First-principles data

Compound	Symmetry	System	Method	Remark	Result
WCl3Br	Immm	-	r²SCAN+rVV10	-	volume 24.3 Å³ per atom
ordered Cd<sub>0.5</sub>Zn<sub>0.5</sub>S	Pmm2	substitutional phosphorus on the sulfur site (next to 4 Cd), on 1 of 12 sublattice sites	LDA	doubtful	net spin moment of the cell 0.015 μB; largest spin moment on one atom 0.002 μB
ZrNb<sub>2</sub>Mo	P4/mmm	(110) surface, 4.6 Å thick film	PBEsol	-	surface energy 2.21 J/m²
Pd<sub>8</sub>Al	I4/mmm	(001) surface, 5.8 Å thick film	HSE06	-	work function 5.02 eV
Ti6RuFe	-	(100) film, about 11 Å thick ({110} on the underlying tetragonal axes), with Mn for the outermost Fe	HSE06	-	work function 4.27 eV
BaVN<sub>3</sub>	Cmcm	-	PET-OMat-S (machine-learned potential)	-	bulk modulus 85 GPa
Hf<sub>2</sub>Zr<sub>4</sub>FeSn<sub>2</sub>	Amm2	-	PET-OMat-S (machine-learned potential)	-	shear modulus (Hill average) 56.52 GPa; Young's modulus (Hill average) 144.2 GPa; highest zone-centre vibration of the computed cell 206.8 cm⁻¹; energy of mixing from Zr6FeSn2 and Hf6FeSn2 in the P-62m structure 15.93 meV/atom; Poisson's ratio (Hill average) 0.276; longitudinal speed of sound in a polycrystal 4.549 km/s
Mg<sub>2</sub>RhSn	P6<sub>3</sub>/mmc	substitutional nickel on the rhodium site, on 1 of 8 sublattice sites	r2SCAN	-	density of states within about 0.4 eV of the Fermi level 0.325 states/eV per atom